First-principles data

- Sc–vacancy complex in HfO2 with the vacancy on an adjacent fourfold site at Δμ(O) = −1 eV: r2SCAN (Freysoldt) (remark: Fermi level 2 eV below the conduction edge) formation energy 3.95 eV